First-principles data

| Formula | Symmetry | System | Method | Remark | Result |
|---|---|---|---|---|---|
| MoSSe | P-6m2 | neutral point defect Mo_{Se}, calculated in a cell of 24 atoms | DFT-LDA | doubtful | cell spin magnetic moment 1.992 μB; largest on-site spin moment 1.609 μB |
| Hf2N2ClBr | R3m | neutral point defect v_{Hf} (site 2 of 2), calculated in a cell of 24 atoms | DFT-LDA | - | cell spin magnetic moment 1.938 μB; largest on-site spin moment 0.348 μB |
| WMoS2Se2 | P3m1 | Bi substituting for Se (site 1 of 4), 1 in 12 | DFT (PBE) | doubtful | cell spin magnetic moment 0.000 μB; largest on-site spin moment 0.000 μB |
| GeSi5N8 | I-4 | neutral point defect v_{Si} (site 2 of 2), calculated in a cell of 28 atoms | TPSS | - | cell spin magnetic moment 4 μB; largest on-site spin moment 0.502 μB |
| lanthanum yttrium aluminum oxide LaYAl2O6 | R32 | neutral point defect v_{La}, calculated in a cell of 40 atoms | DFT (PBE) | - | cell spin magnetic moment 3 μB; largest on-site spin moment 0.303 μB |
| gallium niobium carbide GaNbC2 | P63mc | neutral point defect v_{Ga}, calculated in a cell of 32 atoms | DFT (PBEsol) | doubtful | cell spin magnetic moment 0.249 μB; largest on-site spin moment 0.019 μB |
| cesium calcium hydride CsCaH3 | R-3m | neutral point defect v_{H}, -1% biaxial epitaxial strain on (111) (ordered-phase indexing), 45-atom simulation cell | DFT (r2SCAN) | - | cell spin magnetic moment 1 μB; largest on-site spin moment 0.033 μB |
| scandium gallium aluminum oxide ScGa2AlO6 | R3 | neutral point defect v_{Al}, calculated in a cell of 40 atoms | DFT (PBE) | - | cell spin magnetic moment 3 μB; largest on-site spin moment 0.257 μB |
| Y2SSe2 | P-6m2 | point defect Bi_{S}, -1% biaxial strain in the (0001) plane (indexed on the ordered cell), 1 in 7 | DFT (PBEsol) | doubtful | cell spin magnetic moment 0.332 μB; largest on-site spin moment 0.100 μB |
| SnGe3Si2N8 | Pm | neutral point defect v_{Ge} (site 2 of 3), calculated in a cell of 28 atoms | optB88-vdW | doubtful: the moment doesn't fit the electron count, so bands are partly filled on this k-mesh | cell spin magnetic moment 2.886 μB; largest on-site spin moment 0.625 μB |
| tungsten molybdenum oxide WMoO6 | P4cc | point defect Nb_{Mo}, 1 in every 4 substituted | DFT (PBEsol) | doubtful: the moment doesn't fit the electron count, so bands are partly filled on this k-mesh | cell spin magnetic moment 0.537 μB; largest on-site spin moment 0.062 μB |
| Li5SbO5 | C2/m | neutral point defect H_{i}, calculated in a cell of 44 atoms | DFT (PBEsol) | doubtful: the moment doesn't fit the electron count, so bands are partly filled on this k-mesh | cell spin magnetic moment 0.555 μB; largest on-site spin moment 0.125 μB |
| SrZrO3 | Pnma | Na substituting for Sr, 25% Na | DFT (PBEsol) | - | cell spin magnetic moment 1 μB; largest on-site spin moment 0.127 μB |
| Hf3ZrS7Se | P1 | vanadium substituting for Hf (site 2 of 3), 1 in every 6 substituted | DFT (PBEsol) | doubtful | cell spin magnetic moment 1.004 μB; largest on-site spin moment 1.085 μB |
| Mg4SeTe3 | P3m1 | neutral point defect v_{Mg} (site 3 of 4), -1% biaxial epitaxial strain on (0001) (ordered-phase indexing), 32-atom simulation cell | DFT (r2SCAN) | doubtful: the moment doesn't fit the electron count, so bands are partly filled on this k-mesh | cell spin magnetic moment 1.777 μB; largest on-site spin moment 0.287 μB |
| CrBO3 | R-3c | Co substituting for Cr, 1 in 8 | DFT (PBEsol) | - | cell spin magnetic moment 21 μB; largest on-site spin moment 2.406 μB |
| In6TeSe3S2 | - | point defect P_{S} in a sheet, 1 in every 6 substituted | r²SCAN+D3(BJ) | - | cell spin magnetic moment 1 μB; largest on-site spin moment 0.295 μB |
| yttrium tantalum oxide YTaO4 | P21 | neutral point defect H_{i}, calculated in a cell of 24 atoms | DFT (PBE) | doubtful: the moment doesn't fit the electron count, so bands are partly filled on this k-mesh | cell spin magnetic moment 0.777 μB; largest on-site spin moment 0.190 μB |
| Al2PAs | R3m | point defect Se_{P} (site 1 of 2), 1 in every 8 substituted | DFT (PBE) | doubtful | cell spin magnetic moment 0.333 μB; largest on-site spin moment 0.010 μB |
| Co2B | I4/mcm | Cl substituting for B, 1 in 8 | DFT (PBEsol) | doubtful | cell spin magnetic moment 14.28 μB |
| titanium nickel oxide Ti3NiO6 | R3 | point defect N_{O} (site 1 of 2), with 16.7% nitrogen | DFT (r2SCAN) | - | cell spin magnetic moment 1 μB; largest on-site spin moment 1.100 μB |
| yttrium scandium indium nitride Y2Sc2InN5 | I4/mmm | point defect C_{N} (next to 5 Sc and 1 Y), with 10% carbon | DFT (PBE) | doubtful | cell spin magnetic moment 0.395 μB; largest on-site spin moment 0.110 μB |
| SnSi5C6 | P3m1 | neutral point defect v_{Sn}, calculated in a cell of 48 atoms | DFT (PBEsol) | doubtful: the moment doesn't fit the electron count, so bands are partly filled on this k-mesh | cell spin magnetic moment 1.125 μB; largest on-site spin moment 0.326 μB |
| C | Fd-3m | F substituting for C, 1 in 32 | DFT (PBEsol) | - | cell spin magnetic moment 1 μB; largest on-site spin moment 0.160 μB |